Calculated properties

According to r2SCAN ΔSCF on r2SCAN+rVV10 geometries, a surface Pt atom (bonded to 9 Pt, and to Ta of the adsorbate; 0.1 Å above the adsorbate-free surface's top heavy atom; one of 2 alike) beside the adsorbed product of the step TaCl5 → TaCl4* + Cl* on uncovered (111) face of platinum (coverage 0.94 × 10¹⁴ cm⁻²) (remark: its lab check passed, but had no case like this; the program warned about the relaxation's electronic state; the product may have lower forms) has a core-level Pt 4f7/2 binding energy (from the Fermi level, calibrated to one measured line) of 71.26 eV, a core-level Pt 4f7/2 binding-energy shift (relative to the substrate's own line) of 0.19 eV, an initial-state part of the Pt 4f7/2 shift (relative to the substrate's own line) of -0.17 eV and a final-state (screening) part of the Pt 4f7/2 shift (relative to the substrate's own line) of 0.36 eV.